SevenNet-0 (machine-learned potential) run on intermetallic V₄Os₃Co (P4/mmm) finished: volume = 13.4 Å³ per atom
r2SCAN+D3(BJ) run on calcium aluminum sulfide (Ca₂Al₂S₅) (P3̄m1), fixed Ca₂Al₂Se₅ cell finished: hole mass (harmonic mean over directions) = 0.868 m_e, elastic constant C11 = 68.12 GPa, elastic constant C12 = 17.99 GPa, elastic constant C13 = -4.60 GPa, elastic constant C33 = -10.18 GPa
DFT-r2SCAN run on bismuth thallium iron oxide (BiTl₂FeO₆) (P1), magnetic ordering: UUD finished: largest spin moment on one atom = 3.876 μB, energy relative to the parallel start = -17.92 meV per Fe atom
DFT-r2SCAN run on lead chromium fluoride (PbCrF₆) (R3̄) finished: net moment = 0.25 μB per atom
GFN1-xTB (tight binding) run on molybdenum cobalt silicide (MoCo₃Si₄) (R3) finished: volume = 13.0 Å³ per atom
r2SCAN+D3(BJ) run on hafnium tantalum selenide (Hf₃TaSe₈) (R3̄m) finished: volume = 24.7 Å³ per atom
MVS run on Cr3Pt4Cu (P4/mmm) (remark: not the ground state) finished: density of states within about 0.2 eV of the Fermi level = 1.141 states/eV per atom, spin polarisation near the Fermi level = 54.94 %
DFT-HSE06 run on magnesium cobalt vanadium oxide (MgCo₃V₄O₁₂) (Im3̄) (remark: doubtful: the run may have ended in a false, metastable or unconverged electronic or spin state) finished: net moment = 0.35 μB per atom
HSE12s run on Be5Fe (F-43m), +3% uniaxial strain along [001] finished: density of states within about 0.2 eV of the Fermi level = 0.160 states/eV per atom, spin polarisation near the Fermi level = -48.17 %, largest spin moment on one atom = 2.750 μB
SCAN run on Br2 I2 Ti1 (Cmmm), +1.8% [001]/[100] shear strain finished: hole mass (harmonic mean over directions) = 1.562 m_e
rev-vdW-DF2 run on Mo2TiSe3Te3 (P3m1), on the lattice of Zr2TiSe3Te3 (remark: doubtful) finished: extinction coefficient at 589 nm = 1.723
DFT (LDA) run on Ca4 S1 Sb2 (I4/mmm) finished: mean electron mass = 0.28 electron masses